When the MgPd3Cu2 (10-10) surface (P-3m1) (thickness t = 3.7 Å) is calculated with LDA, the computed band gap E_g is 0.0 eV.
We ran r2SCAN on AgCuAlInTe4 (I-4) and found that its computed band gap E_g is 0.5 eV.
When the Pd8InSn2 (0 0 1) surface (Immm) (thickness t = 18.2 Å) is calculated with N12, the computed band gap E_g is 0.0 eV.
When the (11-20) surface of Sc4RhInGa2 (R-3m) (11.8 Å film) is calculated with HSE06, the computed band gap E_g is 0.0 eV.
We ran HSE06 on ZrIr (Cmcm) and found that its computed band gap E_g is 0.0 eV.
We ran r2SCAN on RhCoZnSn (F-43m) and found that its computed band gap E_g is 0.0 eV.
We ran HSE06 on TiIrRhAl (Imm2) and found that its computed band gap E_g is 0.0 eV.
We ran PBEsol on the La5YIn6 (0 0 1) surface (Immm) (thickness t = 8.2 Å) and found that its computed band gap E_g is 0.0 eV.
We ran LDA+SOC on Pt5Al (P4/mmm) and found that its computed band gap E_g is 0.0 eV.
We ran PBEsol+DMFT on the AgMnSe2 (10-10) surface (P-3m1) (thickness t = 9.8 Å) and found that its computed band gap E_g is 0.0 eV.
We ran HSEsol on the AgAl (1 0 0) surface (C2/m) (thickness t = 12.2 Å) and found that its computed band gap E_g is 0.0 eV.
When the (001) surface of LaRh4Sn6 (I-42m) (14.4 Å film) is calculated with HSE06, the computed band gap E_g is 0.0 eV.
We ran vdW-DF2 on the (100) surface of HfNiSi3 (Cmmm) (3.9 Å film) and found that its computed band gap E_g is 0.0 eV.
When the MgLaPd2 (10-10) surface (R-3m) (thickness t = 7.8 Å) is calculated with HISS, the computed band gap E_g is 0.0 eV.
We ran HSE06 on the (1 0 0) face of RbIO2F2 (rubidium difluoroiodate) (Pca2_1) (thickness t = 4.2 Å) and found that its computed band gap E_g is 5.9 eV.
We ran HSE06 on the (100) surface of Sc2Pd2Ag (P4/mbm) (3.7 Å film) and found that its computed band gap E_g is 0.0 eV.